At the MACE-MPA-0 (machine-learned potential) level, neutral antisite Sn on the Te sublattice in HfSnS₂Te₂ (P3̄m1) (24-atom cell, from the pure elements) (remark: doubtful: it includes the strain energy of another functional's geometry) shows an E_form of 1.58 eV.
At the r2SCAN+SOC level, a neutral Nb vacancy defect (site 4 of 5) in Nb₁₂Pd₃In (Pmmm) (32-atom cell, from the pure elements) (remark: doubtful: it includes the strain energy of another functional's geometry) shows an E_form of 2.41 eV.
At the PET-MAD-S 1.6 (machine-learned potential) level, a neutral S vacancy defect (site 2 of 2) in Ge₇S₂Se₃Te₂ (Cm) (42-atom cell, from the pure elements) shows an E_form of 1.66 eV.
According to HSE06+D3(BJ), a neutral S vacancy defect (site 7 of 7) in ordered W₀.₂₅Mo₀.₇₅S₁.₇₅Te₀.₂₅ (Pm) (24-atom cell, from the pure elements) (remark: doubtful: it includes the strain energy of another functional's geometry) has an E_form of 4.00 eV.
At the TM level, a neutral Ga vacancy (site 2 of 2) in Zn3Ga2Ge3N8 (P-4) (32-atom cell, from the pure elements) (remark: doubtful: it includes the strain energy of another functional's geometry) shows an E_form of 6.47 eV.
According to DFT (r2SCAN), neutral antisite Hg on the Te sublattice (site 5 of 6) in Mg₃Cd₂HgTe₆ (Cm) (36-atom cell, from the pure elements) has an E_form of 2.40 eV.
At the DFT-PBEsol level, a neutral Ga vacancy defect (site 1 of 3) in ordered In₀.₂Ga₀.₆Al₀.₂N (R3m) (40-atom cell, from the pure elements) (remark: doubtful) shows an E_form of 7.18 eV.
According to hybrid DFT (HSE06), a neutral In self-interstitial in La₉In₃C₂ (P3̄m1) (28-atom cell, from the pure elements) (remark: doubtful: it includes the strain energy of another functional's geometry) has an E_form of 1.28 eV.